Calculated properties

the reaction Cu(hfac)2* → Cu(hfac)* + hfac* on Cu(111), hfac: hexafluoroacetylacetonate by harmonic transition-state theory on RPBE//rev-vdW-DF2 (remark: the reactant is unbound in this method, so this means little) → log10 of the forward rate constant in s⁻¹ (200 °C) 12.2, log10 of the forward rate constant in s⁻¹ (300 °C) 12.2, log10 of the forward rate constant in s⁻¹ (400 °C) 12.3